C, 2D sheet, ε = +3% along the shortest lattice translation, zero transverse strain
functional: LCBOP (force field)
remark: without LO-TO splitting
highest zone-center phonon frequency: 1482 cm⁻¹

trigonal La₂O₂Se (#164), ε_[0001] = -1%, uniaxial
functional: DFT (PBEsol)
lattice constant a: 4.062 Å
lattice constant c: 7.026 Å
density: 6.430 g/cm³
mean distance to the nearest neighbour: 2.519 Å
shortest distance from O to its first shell of neighbours: 2.376 Å
longest distance from O to its first shell of neighbours: 2.425 Å
lab value: unstrained La2O2Se (hexagonal La2O3 type, P-3m1): a = 4.07, c = 7.124 Å